At the r²SCAN with a full core hole level, an O atom (neighbours Zn at 1.86 Å (which has 4 O), In at 2.06 Å (6 O), In at 2.09 Å (6 O)) in InGaZnO4 (amorphous, quench rate = 3 K/ps) (quenched, defect-free, sample ID 1, 1 eV broadening applied, energy calibrant: measured ZnO peak) (remark: not checked against measurements; a learned potential made the glass) shows a peak cross-section of the O K-edge absorption (1st of 4 peaks) of 1.09 Mb, a peak cross-section of the O K-edge absorption (2nd of 4 peaks) of 0.63 Mb, a peak cross-section of the O K-edge absorption (3rd of 4 peaks) of 0.56 Mb and a peak cross-section of the O K-edge absorption (4th of 4 peaks) of 0.48 Mb.